Ni10Pd6B(110) (Im-3m, #229); DFT (r2SCAN); E_vac − EF 4.66 eV
NiPd3(101) (P4/nmm, #129); DFT (r2SCAN); E_vac − EF 4.69 eV
TiWC2(10-13) (P6_3/mmc, #194); DFT (r2SCAN); E_vac − EF 3.89 eV
YGe3(101) (Cmcm, #63); DFT (LDA); E_vac − EF 4.03 eV
La2PtGe (P21/m), (20-1) surface; DFT (r2SCAN); E_vac − EF 2.81 eV
ScCo (Pm-3m), (110) surface; DFT (r2SCAN); E_vac − EF 4.20 eV
LaNiO3(10-14) (R-3c, #167); DFT (r2SCAN); E_vac − EF 5.64 eV
Y3ZrTiSn3(0001) (P-6c2, #188); DFT (r2SCAN); E_vac − EF 3.31 eV
Ir4Si3As2Te3(101) (C2, #5); r2SCAN+rVV10; E_vac − EF 4.83 eV
Y5Si4(101) (Pnma, #62); DFT (LDA); E_vac − EF 3.56 eV
Y3CBi (Cmmm), (100) surface; DFT (r2SCAN); E_vac − EF 2.98 eV
YbCN2(02-21) (R-3m, #166); DFT (r2SCAN); E_vac − EF 3.33 eV
Ti4Ge3Sb5 (P-42m), (201) surface; DFT (r2SCAN); E_vac − EF 4.40 eV
Li2NiGa(110) (F-43m, #216), spin-restricted; DFT (PBEsol); E_vac − EF 3.85 eV
HfTi2Si6 (Cmcm), (131) surface; DFT (r2SCAN); E_vac − EF 4.29 eV
Rh2ZnGe(211) (Fm-3m, #225); DFT (r2SCAN); E_vac − EF 4.50 eV